Formula; Symmetry; Functional; Result
NdOBr; #129; r2SCAN+rVV10; "maximum acousto-optical figure of merit n⁶p²/(ρv³) for longitudinal sound waves 72.10 10⁻¹⁵ s³/kg; largest Brillouin scattering figure of merit n⁷p²/ρv 270 10⁻⁹ m² s/kg; pressure derivative of the average refractive index (dn/dP) 27.42 10⁻³ per GPa; stress-optical constant C_max 23.88 per TPa"
Li2Mg12ScAlO16; Pmmm; r2SCAN+rVV10; "maximum acousto-optical figure of merit n⁶p²/(ρv³) for longitudinal sound waves 0.34 10⁻¹⁵ s³/kg; largest Brillouin scattering figure of merit n⁷p²/ρv 0.5 10⁻⁹ m² s/kg; pressure derivative of the average refractive index (dn/dP) -0.99 10⁻³ per GPa; stress-optical constant C_max 2.46 per TPa"
ErSmO3; #62; r2SCAN+rVV10; "maximum acousto-optical figure of merit n⁶p²/(ρv³) for longitudinal sound waves 0.84 10⁻¹⁵ s³/kg; largest Brillouin scattering figure of merit n⁷p²/ρv 41.3 10⁻⁹ m² s/kg; pressure derivative of the average refractive index (dn/dP) 1.16 10⁻³ per GPa; stress-optical constant C_max 4.90 per TPa"
Tl2GeS4; P21/c; r2SCAN+rVV10; "maximum acousto-optical figure of merit n⁶p²/(ρv³) for longitudinal sound waves 304.88 10⁻¹⁵ s³/kg; largest Brillouin scattering figure of merit n⁷p²/ρv 3730.2 10⁻⁹ m² s/kg; pressure derivative of the average refractive index (dn/dP) 89.27 10⁻³ per GPa"
ZnTe; #181; r2SCAN+rVV10; "maximum acousto-optical figure of merit n⁶p²/(ρv³) for longitudinal sound waves 9.73 10⁻¹⁵ s³/kg; largest Brillouin scattering figure of merit n⁷p²/ρv 246.6 10⁻⁹ m² s/kg; pressure derivative of the average refractive index (dn/dP) -5.91 10⁻³ per GPa; stress-optical constant C_max 17.3 per TPa"
ordered InSe0.25S0.75; #6; r2SCAN+rVV10; "maximum acousto-optical figure of merit n⁶p²/(ρv³) for longitudinal sound waves 501.20 10⁻¹⁵ s³/kg; largest Brillouin scattering figure of merit n⁷p²/ρv 6140.6 10⁻⁹ m² s/kg; pressure derivative of the average refractive index (dn/dP) 97.60 10⁻³ per GPa; stress-optical constant C_max 52.48 per TPa"
Sr2PH; #14; r2SCAN+rVV10; "maximum acousto-optical figure of merit n⁶p²/(ρv³) for longitudinal sound waves 10.86 10⁻¹⁵ s³/kg; largest Brillouin scattering figure of merit n⁷p²/ρv 464 10⁻⁹ m² s/kg; pressure derivative of the average refractive index (dn/dP) 14.42 10⁻³ per GPa; stress-optical constant C_max 8.47 per TPa"
Ba2Sr2AsPH2; P21; r2SCAN+rVV10; "maximum acousto-optical figure of merit n⁶p²/(ρv³) for longitudinal sound waves 35.15 10⁻¹⁵ s³/kg; largest Brillouin scattering figure of merit n⁷p²/ρv 902 10⁻⁹ m² s/kg; pressure derivative of the average refractive index (dn/dP) 26.44 10⁻³ per GPa; stress-optical constant C_max 20.71 per TPa"
GaCsTe2; #140; r2SCAN+rVV10; "maximum acousto-optical figure of merit n⁶p²/(ρv³) for longitudinal sound waves 157.00 10⁻¹⁵ s³/kg; largest Brillouin scattering figure of merit n⁷p²/ρv 1713 10⁻⁹ m² s/kg; pressure derivative of the average refractive index (dn/dP) 58.51 10⁻³ per GPa; stress-optical constant C_max 79.05 per TPa"
Tl5SrTiVS8; P21; r2SCAN+rVV10; "maximum acousto-optical figure of merit n⁶p²/(ρv³) for longitudinal sound waves 493.00 10⁻¹⁵ s³/kg; largest Brillouin scattering figure of merit n⁷p²/ρv 3971 10⁻⁹ m² s/kg; pressure derivative of the average refractive index (dn/dP) 87.60 10⁻³ per GPa; stress-optical constant C_max 84.91 per TPa"
ordered In0.75Ga0.25Se0.125S0.875; #1; r2SCAN+rVV10; "maximum acousto-optical figure of merit n⁶p²/(ρv³) for longitudinal sound waves 295.49 10⁻¹⁵ s³/kg; largest Brillouin scattering figure of merit n⁷p²/ρv 4290 10⁻⁹ m² s/kg; pressure derivative of the average refractive index (dn/dP) 80.23 10⁻³ per GPa; stress-optical constant C_max 28.89 per TPa"
Cu2O; Pn-3m; r2SCAN+rVV10; "maximum acousto-optical figure of merit n⁶p²/(ρv³) for longitudinal sound waves 32.32 10⁻¹⁵ s³/kg; largest Brillouin scattering figure of merit n⁷p²/ρv 1351 10⁻⁹ m² s/kg; pressure derivative of the average refractive index (dn/dP) 11.74 10⁻³ per GPa; stress-optical constant C_max 127.09 per TPa"
K4AuI3; Cmmm; r2SCAN+rVV10; "maximum acousto-optical figure of merit n⁶p²/(ρv³) for longitudinal sound waves 26.90 10⁻¹⁵ s³/kg; largest Brillouin scattering figure of merit n⁷p²/ρv 204.5 10⁻⁹ m² s/kg; pressure derivative of the average refractive index (dn/dP) 35.77 10⁻³ per GPa; stress-optical constant C_max 9.70 per TPa"
PtSrH3; #15; r2SCAN+rVV10; "maximum acousto-optical figure of merit n⁶p²/(ρv³) for longitudinal sound waves 168.55 10⁻¹⁵ s³/kg; largest Brillouin scattering figure of merit n⁷p²/ρv 3341.6 10⁻⁹ m² s/kg; pressure derivative of the average refractive index (dn/dP) 35.54 10⁻³ per GPa; stress-optical constant C_max 58.4 per TPa"
HgCs2SiTe4; #121; r2SCAN+rVV10; "maximum acousto-optical figure of merit n⁶p²/(ρv³) for longitudinal sound waves 203.90 10⁻¹⁵ s³/kg; largest Brillouin scattering figure of merit n⁷p²/ρv 1997.9 10⁻⁹ m² s/kg; pressure derivative of the average refractive index (dn/dP) 66.55 10⁻³ per GPa; stress-optical constant C_max 102.85 per TPa"
Ca3SiO4Br2; #2; r2SCAN+rVV10; "maximum acousto-optical figure of merit n⁶p²/(ρv³) for longitudinal sound waves 2.79 10⁻¹⁵ s³/kg; largest Brillouin scattering figure of merit n⁷p²/ρv 112 10⁻⁹ m² s/kg; pressure derivative of the average refractive index (dn/dP) 7.20 10⁻³ per GPa; stress-optical constant C_max 3.91 per TPa"